Computed values

formula  system  theory  transition-state interatomic distance of the P–Ga bond made in the reaction [Å]  transition-state interatomic distance of the H–As bond made in the reaction [Å]  TS bond length of the P–H bond that is cleaved [Å]  minimum possible magnitude of the imaginary frequency at the saddle point [cm^-1]
clean GaAs(110), strained by −1.5% in its plane  reaction PH3(g) → PH2* + H* (dissociative adsorption; PH2 goes to the Ga atom and H to the As atom) at two bonded surface atoms (bare Ga and bare As), 1.31 nm² cell  r2SCAN+rVV10  2.36  1.73  1.85  854